Computed values

Q: What does r2SCAN+U+rVV10 give for ordered TiIBr$_{0.5}$Cl$_{0.5}$ (Pmn2$_1$)?
A: The mean Bader charge (Ti) is 1.43 e, the mean Bader charge (I) is -0.67 e, the mean Bader charge (Br) is -0.74 e and the mean Bader charge (Cl) is -0.79 e.

Q: What does DFT (r2SCAN) give for Rb$_3$Pt$_2$O$_4$ (Cmcm)?
A: The mean Bader charge (Rb) is 0.84 e, the mean Bader charge (Pt) is 0.82 e and the mean Bader charge (O) is -1.04 e.

Q: What does r2SCAN+rVV10 give for KZnP (P$\bar{6}$m2)?
A: The mean Bader charge (K) is 0.77 e, the mean Bader charge (Zn) is 0.43 e and the mean Bader charge (P) is -1.19 e.

Q: What does DFT (r2SCAN) give for ferroelectric LiTaO3 (R3c)?
A: The mean Bader charge (Li) is 0.91 e, the mean Bader charge (Ta) is 3.04 e and the mean Bader charge (O) is -1.32 e.